Calculations on dicarbonyl(methylcyclopentadienyl)(nitrosyl)molybdenum adsorbed on methylated amorphous SiO2 as a model for SiOCH, with 2.8 Si–CH3 nm⁻² and 1.4 OH nm⁻² (1.45 nm² supercell) with ωB97M-V//r²SCAN+rVV10 (remark: not checked against measurements; one patch of a glass that a learned potential made; the slab may have a lower form) yield a molecular adsorption energy (negative if bound) of -0.93 eV.